Formula	Symmetry	Method	Im ε_inter at ħω = 0.5 eV	Im ε_inter at ħω = 0.75 eV	Im ε_inter at ħω = 1 eV	Im ε_inter at ħω = 1.25 eV	Im ε_inter at ħω = 1.5 eV	Im ε_inter at ħω = 2 eV
La2Mg4NiIr	Amm2, No. 38	DFT-r2SCAN	62	43	25	27	23	21